- monoclinic Be₂Br₃I (Cm, No. 8): HSE06@PBE calculated band gap 5.94 eV